When rhombohedral Sc₂CdO (R-3m, rhombohedral) is calculated with AM05 (remark: doubtful: it includes the strain energy of another functional's geometry), the E_f is -1.66 eV atom⁻¹.

When monoclinic HgIn₄SeTeS (P2/m, monoclinic) (1/1 superlattice) is calculated with HSE06 (remark: doubtful: it includes the strain energy of another functional's geometry), the E_f is -0.30 eV atom⁻¹.